1. CaMgNi2P2 in P-3m1, trigonal: DFT-r2SCAN formation enthalpy -0.80 eV/atom
2. Ba4HfSnO8 in Cmmm: DFT-PBEsol Tr(κL)/3 at 300 K 3.696 W/(m·K), κl,avg (300 K, no isotope scattering) 3.704 W/(m·K)
3. MnP-type palladium monogermanide: DFT-r2SCAN DOS within ~0.4 eV of EF 0.260 states/eV per atom, ω_max(Γ) of the simulation cell 232.9 cm⁻¹
4. tin disulfide in Fd-3m, cubic: DFT (LDA) lowest ω_opt(Γ) (< 0 if imaginary) 59.32 cm⁻¹